{"compound": "Au₃Cu₅", "space_group": "No. 65", "method": "WC", "density of states within about 0.2 eV of the Fermi level [states/eV per atom]": 0.299}
{"compound": "MgCd₂ZnO₄", "space_group": "No. 160", "system": "+3.6% shear, axes [0001] and [11-20]", "method": "GGA-PBEsol", "remark": "doubtful: the gap is so narrow that the bands may be crossed or inverted", "calculated smallest direct gap [eV]": 0.133}
{"compound": "Mg2C3", "space_group": "Pnnm", "method": "DFT-LDA", "calculated smallest direct gap [eV]": 2.618}
{"compound": "Cu₂CdSiSeTe₃", "space_group": "No. 8", "method": "HSE", "shortest distance from Se to its first shell of neighbours [Å]": 2.318, "longest distance from Se to its first shell of neighbours [Å]": 2.715}